{"formula": "Y₂PtAu₃", "sg": "No. 25", "xc": "r²SCAN", "imaginary part of the interband dielectric function at 0.5 eV": 56, "imaginary part of the interband dielectric function at 0.75 eV": 38, "imaginary part of the interband dielectric function at 1 eV": 28, "imaginary part of the interband dielectric function at 1.25 eV": 20, "imaginary part of the interband dielectric function at 1.5 eV": 14, "imaginary part of the interband dielectric function at 2 eV": 8.8}
{"formula": "Sr₄PdAu₃", "sg": "No. 25", "xc": "r²SCAN", "remark": "metallic, and in good metals electrons carry most of the heat", "K/G": 2.16, "longitudinal wave velocity [km/s]": 3.04, "v_t [km/s]": 1.63, "average sound velocity [km/s]": 1.82, "θ_D [K]": 176, "amorphous limit of the lattice thermal conductivity [W/m-K]": 0.37}
{"formula": "RhPO4", "sg": "Imma", "xc": "r²SCAN", "stiffness coefficient c11 [GPa]": 219, "stiffness coefficient c12 [GPa]": 54.1, "stiffness coefficient c13 [GPa]": 58.0, "stiffness coefficient c22 [GPa]": 288, "stiffness coefficient c23 [GPa]": 43.8, "stiffness coefficient c33 [GPa]": 316}
{"formula": "BaZnSbH", "sg": "No. 156", "xc": "r²SCAN", "electron effective mass m* [m_e]": 0.18}
{"formula": "LiPuBr₆", "sg": "No. 12", "xc": "r2SCAN+rVV10", "average Bader volume of Li [Å3]": 3.9, "average Bader volume of Pu [Å3]": 18.0, "average Bader volume of Br [Å3]": 36.9}
{"formula": "LaCu₅", "sg": "No. 216", "xc": "r²SCAN", "imaginary part of the interband dielectric function at 0.5 eV": 124, "imaginary part of the interband dielectric function at 0.75 eV": 44, "imaginary part of the interband dielectric function at 1 eV": 24, "imaginary part of the interband dielectric function at 1.25 eV": 15, "imaginary part of the interband dielectric function at 1.5 eV": 8.3, "imaginary part of the interband dielectric function at 2 eV": 22}
{"formula": "Ni₃Zn₂Al₂", "sg": "No. 166", "xc": "r²SCAN", "CIE 1976 lightness": 82, "CIELAB a*": 0.00, "b* value": 19, "C*_ab": 19}
{"formula": "CaY₂Zn₂", "sg": "No. 63", "xc": "r²SCAN", "formation energy per atom [eV per atom]": -0.24}
{"formula": "K2Ag2MgCl6", "sg": "R-3m", "xc": "r2SCAN+rVV10", "splitting of the top two valence bands [eV]": 0.00}
{"formula": "Ca₃Au₈Sn", "sg": "No. 160", "xc": "r²SCAN", "remark": "metallic, and in good metals electrons carry most of the heat", "K/G": 4.33, "longitudinal wave velocity [km/s]": 3.15, "v_t [km/s]": 1.33, "average sound velocity [km/s]": 1.50, "θ_D [K]": 162, "amorphous limit of the lattice thermal conductivity [W/m-K]": 0.42}
{"formula": "Sr₂Zn₃Al₅", "sg": "No. 72", "xc": "r²SCAN", "remark": "metallic, and in good metals electrons carry most of the heat", "K/G": 1.47, "longitudinal wave velocity [km/s]": 5.35, "v_t [km/s]": 3.19, "average sound velocity [km/s]": 3.53, "θ_D [K]": 382, "amorphous limit of the lattice thermal conductivity [W/m-K]": 0.86}
{"formula": "FeSe2O5", "sg": "C2/c", "xc": "HSE", "largest unsigned sphere-projected magnetic moment among iron sites [Bohr magnetons]": 3.51}
{"formula": "Zn₂SbBr", "sg": "No. 122", "case": "121Sb Mössbauer spectrum", "xc": "r2SCAN+rVV10", "antimony isomer shift referenced to InSb [mm/s]": 1.52, "nuclear quadrupole coupling constant of antimony [mm/s]": 0.44, "Sb-site V_zz [×10²¹ V/m²]": -1.01, "asymmetry parameter η of the Sb EFG tensor": 0.00}
{"formula": "NiPt4Zn5", "sg": "P4/mmm", "xc": "r²SCAN", "imaginary part of the interband dielectric function at 3 eV": 9.8, "imaginary part of the interband dielectric function at 5 eV": 7.1}
{"formula": "MnRu₂Rh₉", "sg": "No. 2", "xc": "r²SCAN", "⟨q_Bader⟩(Mn) [e]": 0.86, "⟨q_Bader⟩(Ru) [e]": 0.12, "⟨q_Bader⟩(Rh) [e]": -0.12}
{"formula": "HfCo₄Al", "sg": "No. 216", "xc": "r²SCAN", "partial DOS of Hf 5d states at E_F per eV and Hf atom": 0.40, "partial DOS of Co 3d states at E_F per eV and Co atom": 1.32, "partial DOS of Al 3p states at E_F per eV and Al atom": 0.31}